- GaN, Mn_Ga–N_i pair, charge +1, spin 2, about Cs symmetry, nucleus: Ga with 4 N at 1.93 to 1.96 Å, 3.22 Å from the atom with the most spin, mean of 2 alike: PBEsol on HSE06 geometries (remark: a state with opposed spins is lower; not HSE06's ground state; the isotropic part lacks core polarization) isotropic ⁶⁹Ga hyperfine coupling a 20.9 MHz, axial ⁶⁹Ga hyperfine coupling b (A∥ = a + 2b) 1.38 MHz
- monoclinic Ga2O3, Li_Ga–Ti_Ga pair, charge +2, spin 3/2, on the Ga site with 4 O at a mean 1.84 Å and the Ga site with 6 O at a mean 2.00 Å, about Cs symmetry, nucleus: Ga with 6 O at 1.93 to 2.06 Å, 4.4 Å from the atom with the most spin, mean of 2 alike: HSE06 (remark: the ground state is unsure; the isotropic part lacks core polarization) isotropic ⁶⁹Ga hyperfine coupling a -18.8 MHz, axial ⁶⁹Ga hyperfine coupling b (A∥ = a + 2b) -0.20 MHz